Computed values

ring opening of adsorbed cyclo[C(CH3)N(CH3)SiN(CH3)] to SiN(C(CH3)(NCH3))(CH3)* on Ni(111) by RPBE//rev-vdW-DF2 (remark: not checked against measurements) => reaction energy relative to isolated adsorbed species, without coadsorbate interactions -0.95 eV
SiH2Br2* → SiH2Br* + Br* on Si-terminated ZrSi2(021) (c < a < b) by optB88-vdW//rev-vdW-DF2 (remark: not checked against measurements) => reaction energy relative to isolated adsorbed species, without coadsorbate interactions -1.62 eV
Si3H8* splitting into SiH3SiH2* and SiH3* on the (112) facet of tetragonal MoSi2, Si-terminated, with 14.5 F per nm² preadsorbed, slab area 1.24 × 10⁻¹⁴ cm² per cell by r2SCAN+rVV10//rev-vdW-DF2 (remark: not checked against measurements; the surface itself rearranges; the layer rearranges into a lower form than its reference; the layer rearranges into a higher form than its reference, and a lower one may exist; an adsorbed state may be short-lived; the layer has a lower arrangement that the search missed; may include a further rebuilding of the surface) => reaction energy relative to isolated adsorbed species, without coadsorbate interactions 0.54 eV
densified a-SiO2, reaction Si-O + H2 → Si-H + H-O of one molecule with one Si-O bond, avg. over 3 typical bond sites by rev-vdW-DF2 on r2SCAN+rVV10 geometries (remark: the same calculation in r2SCAN+rVV10 missed its lab check on reaction energies; the glass is a bond-switching model) => reaction energy relative to the gas-phase molecule and the pristine glass (negative = exothermic) 1.80 eV
InAs(110) at zero adsorbate coverage, etch step (*As)(*AsH)(*F)InF2 → the surface without it + InF3(g) (InF3 leaving; once the site has reacted with 3 HF), periodic surface cell, 1.57 nm² in area by r2SCAN+rVV10 (remark: not checked against measurements) => net reaction energy after product desorption 2.60 eV, product desorption energy 2.33 eV
GaP(110) at zero adsorbate coverage, etch step SF4(g) → F (on 1 Ga) + SF3 (on 1 P) (SF4 breaking its S-F bond), periodic surface cell, 1.25 nm² in area by RPBE//r2SCAN+rVV10 (remark: not checked against measurements) => reaction energy ΔEr from the isolated reactants to the product -0.14 eV
the reaction SiFI* → SiI* + F* on Si/Ti-terminated Ti5Si3(0001) by rev-vdW-DF2 (remark: not checked against measurements; the program warned about an electronic state) => reaction energy relative to isolated adsorbed species, without coadsorbate interactions -0.76 eV
Si(100)-(2×1), with one NH2 and one H on each dimer, and every NH2 on the same side of the row, etch step (*Si)2(*SiH)Si(NH2) + HCl(g) → (*Si)2(*SiH)SiCl + NH3(g) (HCl replacing NH2), 1.18 nm² cell by HSE06-D3(BJ)//r2SCAN+rVV10 with a ωB97M-V cluster correction (remark: not checked against measurements) => net energy change from isolated reactants to isolated products -0.71 eV, reaction energy before product desorption (relative to isolated reactants) -0.97 eV, desorption energy of the gas-phase product 0.26 eV
reaction SiH2I2* → SiH2I* + I* on Si-terminated IrSi(011) (axes b < a < c) precovered with 4.4 PF3 per nm², slab area 1.57 × 10⁻¹⁴ cm² per cell by optB88-vdW//rev-vdW-DF2 (remark: not checked against measurements; an adsorbed state may be short-lived) => reaction energy relative to isolated adsorbed species, without coadsorbate interactions -0.12 eV
decomposition of adsorbed Cu(CH3CH(CH2)CH3) to Cu* plus CH3CH(CH2)CH3* on the θ-CuAl2(101) surface terminated by Al and Cu by r2SCAN+rVV10//rev-vdW-DF2 (remark: this method puts whole depositions too far uphill; a bond is so stretched that an adsorbate may be little more than its pieces) => reaction energy relative to isolated adsorbed species, without coadsorbate interactions -0.21 eV
reaction CF* → C* + F* on Ru(0001) precovered with 3.9 CN per nm², slab area 1.02 × 10⁻¹⁴ cm² per cell by optB88-vdW//rev-vdW-DF2 (remark: not checked against measurements) => reaction energy relative to isolated adsorbed species, without coadsorbate interactions 0.08 eV
the reaction CCCHCHO* → CCCHCO* + H* on Rh(100) by RPBE//rev-vdW-DF2 (remark: not checked against measurements) => reaction energy relative to isolated adsorbed species, without coadsorbate interactions -0.05 eV
reaction Ni(acac)2* + H* → Ni(acac)* + Hacac* on Al-terminated Ni2Al3(10-11), Hacac: acetylacetone (enol), acac: acetylacetonate by RPBE//rev-vdW-DF2 (remark: this method puts whole depositions too far uphill) => reaction energy relative to isolated adsorbed species, without coadsorbate interactions -0.74 eV
amorphous Hf2Si2O5N2, reaction Si-O + HBr → Si-Br + H-O of one molecule with one Si-O bond, at one 1.59 Å bond picked as typical, with the attacked Si bonded to 4 O, and the leaving O to 1 Si and 1 Hf at an angle of 129° to the bond by r2SCAN on r2SCAN+rVV10 geometries (remark: the same calculation in r2SCAN+rVV10 missed its lab check on reaction energies; a learned potential made the glass; other bonds change too; the search is unsure in glasses with a metal; the molecule splits at another bond first; the attacked bond doesn't fully break) => reaction energy relative to the gas-phase molecule and the pristine glass (negative = exothermic) 1.18 eV
Al(CH3)ClI* → Al(CH3)Cl* + I* on Al/Cu-terminated η2-CuAl(001) (axes b < c < a) by RPBE//rev-vdW-DF2 (remark: this method puts whole depositions too far uphill) => reaction energy relative to isolated adsorbed species, without coadsorbate interactions 0.08 eV
bare Ge(100), with buckled dimers (p(2×2)), reaction ZrCp(NMe2)3 → Zr(C5H5)(NMe2)2* + NMe2* (dissociative adsorption), 1.28 nm² cell by rev-vdW-DF2//r2SCAN+rVV10 (remark: not checked against measurements) => overall reaction energy, from the separated reactants to the product -1.60 eV, reaction energy for the lowest-energy site found, from separated reactants to product -2.15 eV